{"formula": "an isolated pair of neutral N and Ne atoms", "case": "lowest electronic state found, head-on collision, by centre-of-mass energy", "xc": "scalar-relativistic PBE0", "remark": "not checked against measurements", "distance of closest approach r_0 at E = 1000 eV [Å]": 0.2639, "distance of closest approach r_0 at E = 3000 eV [Å]": 0.1446}
{"formula": "gaseous BiBr3", "case": "name: bismuth tribromide", "xc": "ωB97M-V without VV10//ωB97X-D3(BJ)", "remark": "not checked against measurements", "isotropic static electronic polarizability [Å3]": 16.9}